{"formula": "titanium nitride (TiN)", "sg": "Fm-3m", "case": "Ru replacing Ti at the peak of the γ-surface path for a 1/2[1-10] displacement on (110)", "xc": "RPBE on r²SCAN geometries", "remark": "not checked against measurements; the reference site may not be converged", "ΔE_seg (site adjacent to the fault plane, nearest position, negative = segregation favored) [eV]": -1.015}